Calculated properties

HSE06 run on Cs₂OsO₂F₄ [C2/m], under uniaxial strain of -1.2% in the [001] direction finished: theoretical direct band gap = 3.173 eV
evGW@r²SCAN run on Mg₄SeTe₃ [I4̄2m] finished: theoretical direct band gap = 4.016 eV
PBEsol run on Sc₃AlN₄ [Cmmm] finished: theoretical direct band gap = 0.168 eV
r2SCAN run on BeHgZn₃S₃Te₂ [Cm] finished: theoretical direct band gap = 1.069 eV
HSE06 run on Cs₃PS₃ [R3m], under uniaxial strain of -0.75% in the [11̄00] direction finished: theoretical direct band gap = 3.473 eV, strain energy Es = 0.102 meV/atom, tension-positive uniaxial stress = -0.088 GPa
vdW-DF2 run on RaSr2Se3 [P-3m1] finished: theoretical direct band gap = 2.345 eV
HISS run on GaNbO₄ [C2/m] finished: theoretical direct band gap = 6.214 eV
M06 run on SrAl2C2 [P-3m1], -1% biaxial strain in the (0001) plane finished: theoretical direct band gap = 2.950 eV
r²SCAN0 run on Mg₂Si₂P₃Sb [C2] finished: theoretical direct band gap = 2.415 eV
HSE06 run on MgZn₂S₃ [P31m] finished: theoretical direct band gap = 3.649 eV
TASK run on SeO₂ [P4₂/mbc], +2.25% [110]/[001] shear strain finished: theoretical direct band gap = 4.792 eV
HSE06 run on BaYBS₄ [C2/m] finished: theoretical direct band gap = 2.552 eV
ωB97X run on ZrPd₂O₆ [P3̄1m], under uniaxial strain of +0.5% in the [11̄00] direction finished: theoretical direct band gap = 7.758 eV
r2SCAN run on Na₂ScSbS₄ [P2/m] finished: theoretical direct band gap = 1.746 eV
sX-LDA run on SrTaNO₂ [Ima2] finished: theoretical direct band gap = 1.369 eV [experiment: SrTaNO2 (I4/mcm): optical gap = 2.1 eV (powder, diffuse reflectance onset)]
r2SCAN run on LaGaSe₂ [P2₁/m] finished: theoretical direct band gap = 1.820 eV